Simulation summary

hybrid DFT (HSE06) predicts that amorphous In-Ga oxide (In:Ga = 1:1) (remark: a learned potential made the glass) has an In character of the lowest unoccupied state of 30 %, a Ga character of the lowest unoccupied state of 17 % and an O character of the lowest unoccupied state of 53 %.
RPBE on rescaled rev-vdW-DF2 geometries predicts that Ti in place of one Ir atom 4.6 Å below the stepped Ir(211) surface (remark: the same calculation in rev-vdW-DF2 missed its lab check on pure metals) has an E<sub>f</sub>(Ti_Ir) with respect to solid Ti and Ir of -2.42 eV.
r²SCAN-D4//ωB97X-D3(BJ) gives the gas-phase dissociation Hnacnac → CH3NHC(CH2)CHC(CH3)NCH3 + H (parent molecule: N,N'-dimethyl-2,4-pentanediimine (enamine)) (remark: not checked against measurements) a BDE at 0 K of 3.51 eV.
harmonic transition-state theory on optB88-vdW//rev-vdW-DF2 gives the reaction Ni(iPr-dad)2* → Ni(iPr-dad)* + iPr-dad* on Si-terminated NiSi2(111) (iPr-dad: 1,4-diisopropyl-1,4-diazabutadiene) (remark: the same calculation in rev-vdW-DF2 missed its lab check on barriers; the path may rise further; only an estimate, as no saddle converged) a log10 of the forward rate constant in s⁻¹ at 200 °C of 6.0, a log10 of the forward rate constant in s⁻¹ at 300 °C of 7.1, a log10 of the forward rate constant in s⁻¹ at 400 °C of 7.9, a log10(k<sub>rev</sub>/s⁻¹) at 300 °C, per site at unit coverages of -18.8 and a log10 of the reaction probability per gas-surface collision at 300 °C of 0.0.
r²SCAN+rVV10 gives a Br atom (in Br3Hf; bonded to Hf; one of 3 alike) of the adsorbed product of the step Si-H* + HfBr4 → Si-HfBr3* + HBr on (2×1)-reconstructed Si(100) surface with each dimer atom capped by one H (coverage = 0.85/nm2) (remark: the product may have lower forms) a length of the Br–Hf bond of 2.44 Å and a vertical distance above the highest heavy atom of the adsorbate-free surface of 3.1 Å.
HSE06 on r²SCAN geometries gives an In atom (bonded to 6 O at 2.06 to 2.51 Å) in amorphous oxide with a metal composition of In:Ga:Zn = 3:1:1 (defect-free, melt-quenched sample 2) (remark: such values missed their lab check, which had only other elements; a learned potential made the glass) a C_Q(¹¹⁵In) of -305 MHz.
PBE0-D3(BJ) gives gaseous ZnCl2(NHMe2) a dipole moment μ of 6.24 D, an energy of the highest occupied molecular orbital of -8.05 eV, a calculated ΔE<sub>HOMO</sub>-LUMO of 7.24 eV, a ZPVE of 257.3 kJ mol⁻¹, an entropy at 298 K and standard pressure of 409 J/(mol K) and a harmonic frequency of the mode with the highest IR intensity of 440 cm-1.
harmonic transition-state theory on optB88-vdW//rev-vdW-DF2 gives the reaction Ti(N(CH3)2)* → Ti(CH3NCH2)* + H* on Si-terminated C54-TiSi2(111) (remark: the same calculation in rev-vdW-DF2 missed its lab check on barriers; the barrier may be too low, as DFT didn't follow the whole path) a log10 of the forward rate constant in s⁻¹ at 200 °C of 2.1, a log10 of the forward rate constant in s⁻¹ at 300 °C of 3.9, a log10 of the forward rate constant in s⁻¹ at 400 °C of 5.2 and a log10(k<sub>rev</sub>/s⁻¹) at 300 °C, per site at unit coverages of 8.3.
r²SCAN+rVV10 predicts that the band of the O-H stretch of hydrogen-bonded OH bonded to Si (one mode per cell) at the reacting site before the step O-H* + Si(nPr)(OMe)3 → O-Si(nPr)(OMe)2* + MeOH on SiO<sub>2</sub> (amorphous, surface OH: 4.1 nm⁻²) (cell covering 1.5 square nanometres) (remark: such values missed their lab check in r2SCAN+rVV10; one small patch, and a learned potential made the glass; rough for a hydrogen-bonded group) has a band position with Morse anharmonic correction of 3386 cm-1.
DFT (r2SCAN) gives N on the Ga site (N<sub>Ga</sub>) in wurtzite GaN (total magnetic moment 0 μB for q = +2 and 1 μB for q = +1, metastable configuration at q = +1) a mass-weighted displacement ΔQ between charge states +2 and +1 of 3.73 amu^½ Å and a maximum ionic displacement between the +2 and +1 charge states of 0.33 Å.
DFT (r2SCAN) predicts that an O atom (bonded to 1 In, 1 Ga and 2 Zn; 3.65 Å from the defect) at interstitial H (charge +1; as a hydroxyl; nearest metals In at 2.6 Å, In at 2.7 Å, In at 2.7 Å, Zn at 2.9 Å and Ga at 3.0 Å) in amorphous In-Ga-Zn oxide (In:Ga:Zn = 3:1:2) (remark: not checked against measurements; a learned potential made the glass; the structure isn't a minimum in HSE06; without the cell's charged background, about 0.2 eV higher per unit of positive charge; with the core hole its sign may differ) has an initial-state ΔBE(O 1s) vs. the O mean in the defect-free film of 0.20 eV and an initial-state O 1s core-level shift (CLS) from the same atom's binding energy in the pristine structure of -0.20 eV.
scalar-relativistic LDA predicts that a pair of neutral Ca and Au atoms in vacuum (energies in the center-of-mass system, collision at zero impact parameter, lowest state found) (remark: not checked against measurements) has a distance of closest approach at 1 eV of 1.844 Å, a distance of closest approach at 3 eV of 1.756 Å, a distance of closest approach at 10 eV of 1.580 Å, a distance of closest approach at 30 eV of 1.358 Å, a distance of closest approach at 100 eV of 1.093 Å and a distance of closest approach at 300 eV of 0.859 Å.
transition-state theory on r²SCAN+rVV10 predicts that (dimethylamino)trimethylsilane adsorbed on amorphous HfO<sub>2</sub> with a surface F density of 6.7 nm⁻² (cell footprint 1.19 nm²) (remark: not checked against measurements; one patch of a glass that a learned potential made; the slab has a lower form) has a k<sub>B</sub> T² d ln k<sub>des</sub>/dT for molecular desorption at 250 °C of 1.42 eV, a log₁₀ of the Arrhenius prefactor for desorption of the intact molecule, in s⁻¹, at 250 °C of 19.4, a log10(k<sub>des</sub>/s⁻¹) for molecular desorption at 150 °C of 2.5, a log10(k<sub>des</sub>/s⁻¹) for molecular desorption at 250 °C of 5.7, a log10(k<sub>des</sub>/s⁻¹) for molecular desorption at 350 °C of 7.9 and a log10(k<sub>des</sub>/s⁻¹) for molecular desorption at 450 °C of 9.5.
r²SCAN+rVV10 predicts that Mo(CO)6 adsorbed on a full inhibitor layer of C6H6 (bound by C6H6 → C6H5* + ½ H2; 2.6 per nm²) on clean (110) facet of Mo (cell footprint 1.54 nm²) (remark: it binds more strongly between the inhibitors) has a nearest-neighbour distance from the molecule's O to inhibitor H of 2.57 Å, an elevation of the precursor's Mo above the highest non-hydrogen atom of the undisturbed layer of 3.8 Å and a Bader net charge of the adsorbate of -0.04 e.
LAK on r²SCAN geometries predicts that an O atom (bonded to 3 Ga; 2.86 Å from the defect) at an O vacancy (charge 0; the missing O was bonded to 2 Ga and 1 Zn; nearest metals Ga at 1.6 Å, Ga at 1.6 Å, Zn at 2.9 Å, Zn at 3.4 Å and Zn at 3.4 Å) in amorphous Ga-Zn-O with Ga:Zn = 1:2 (remark: such values missed their lab check; a learned potential made the glass; includes a lasting rearrangement of the glass) has a ¹⁷O quadrupole coupling constant (C_Q) of 4.70 MHz.
transition-state theory on rev-vdW-DF2//r²SCAN+rVV10 predicts that MoCl5 adsorbed on a full inhibitor layer of aniline (bound by aniline → C6H6N* + ½ H2; 4.5 per nm²), less one molecule per cell, on bare TiN(100) (1.78 nm² cell, gas at 10 Pa) (remark: not checked against measurements; the adsorbed precursor is ionized, so this holds only at about one per cell; with estimated vibrations) has a log10 of the equilibrium fractional coverage by the intact molecule at 400 °C, ignoring reactions of -5.3.
PBEsol + harmonic transition-state theory on rescaled r²SCAN geometries and vibrations predicts that interstitial B (B<sub>i</sub>) diffusion in CoAl (Pm-3m, No. 221) (p(B<sub>2</sub>H<sub>6</sub>) = p(H<sub>2</sub>) = 1 bar, assuming a dilute solution and no compound formation) (remark: not checked against measurements; run without spin, though r2SCAN would give the crystal moments) has a common logarithm of the permeability coefficient in atoms per metre per second at 100 °C of -22.2, a common logarithm of the permeability coefficient in atoms per metre per second at 400 °C of 0.0 and a common logarithm of the permeability coefficient in atoms per metre per second at 800 °C of 10.4.
DD-r²SCAN gives Al on La's site in hexagonal La2O3 (P-3m1) (net spin 0 μB at charge 0 and 1 μB at charge -1) (remark: depends on the cell's size; such values missed their lab check) an E<sub>abs</sub> for electron photoemission to the conduction band from q = -1 (vertical) of 1.81 eV.
DFT (PBEsol) gives the Σ17 (223)[1-10] symmetric tilt grain boundary in rock-salt HfN (remark: not checked against measurements; a lower structure may exist; may depend on the cell's size) a σ<sub>GB</sub> (grain boundary energy) of 1.978 J/m2.
DFT (r2SCAN) gives a Ga atom (neighbours O at 1.83, 1.86 and 1.91 Å; nearest metal Ga at 2.74 Å; 1.73 Å from the defect) with the most spin in its sphere at an O vacancy (charge +1; the missing O was bonded to 3 Ga; nearest metals Ga at 1.7 Å, Ga at 1.7 Å, Ga at 1.8 Å, Ga at 3.7 Å and Ga at 3.7 Å) in non-crystalline Ga<sub>2</sub>O<sub>3</sub> (remark: not checked against measurements; a learned potential made the glass; this method's Ga and In couplings were 30 to 70% too small in two measured radicals; the isotropic part lacks core polarization; this form is never the stable one in HSE06) an isotropic hyperfine coupling a<sub>iso</sub> of gallium-69 of 1462 MHz, a ⁶⁹Ga principal hyperfine coupling (smallest in magnitude) of 1400 MHz, an intermediate-magnitude principal component of the gallium-69 hyperfine interaction of 1404 MHz and a ⁶⁹Ga hyperfine principal value (largest in magnitude) of 1583 MHz.
r²SCAN+rVV10 gives polar orthorhombic (Pca21) ZrO2 with Y on 6.25% of the cation sites and compensating vacancies on 1.56% of the O sites ((111) film at +2% biaxial strain, one quasi-random Zr30Y2O63 cell, uniform polarization reversal with the polar and spacer layers swapping roles) a mean anion–cation relative displacement of 0.456 Å and an effective charge per anion over the polarization reversal path of -1.96 e.
r²SCAN + T-matrix and Boltzmann transport gives N on C's site in C (Fd-3m) (charge -1, no free-carrier scattering, 1e20 defects/cm³) (remark: this method missed its lab check on dopants that give free carriers) a mean phonon-defect scattering rate τ⁻¹ at 4 THz from the force-constant perturbation V<sub>K</sub> alone of 0.20 ns⁻¹, a mean phonon-defect scattering rate τ⁻¹ at 6 THz from the force-constant perturbation V<sub>K</sub> alone of 1.2 ns⁻¹, a mean phonon-defect scattering rate τ⁻¹ at 8 THz from the force-constant perturbation V<sub>K</sub> alone of 4.5 ns⁻¹, a mean phonon-defect scattering rate τ⁻¹ at 12 THz from the force-constant perturbation V<sub>K</sub> alone of 41 ns⁻¹, a mean phonon-defect scattering rate τ⁻¹ at 16 THz from the force-constant perturbation V<sub>K</sub> alone of 120 ns⁻¹ and a mean phonon-defect scattering rate τ⁻¹ at 24 THz from the force-constant perturbation V<sub>K</sub> alone of 62 ns⁻¹.
rev-vdW-DF2 predicts that solid Cu(hfac)2 (P-1 molecular crystal with 1 formula unit in the primitive unit cell) has a density ρ of 2.278 g/cc and a lowest optical phonon frequency at q = 0 of 22 cm-1.
hybrid DFT (HSE06) gives Mn substituting for Si (Mn<sub>Si</sub>) in 4H-SiC (4H polytype, charge -2, spin 5/2, on the hexagonal site of Si, about C3v symmetry, nucleus: C with 3 Si at 1.81 to 1.82 Å and 1 Mn at 2.07 Å, 2.07 Å from the atom with the most spin) a smallest-magnitude principal value of the ¹³C hyperfine tensor of -3.12 MHz, a principal ¹³C hyperfine coupling constant of intermediate magnitude of -5.93 MHz, a principal ¹³C hyperfine coupling constant of largest magnitude of -5.93 MHz and a core spin-polarisation contribution to the ¹³C Fermi contact term of 0.30 MHz.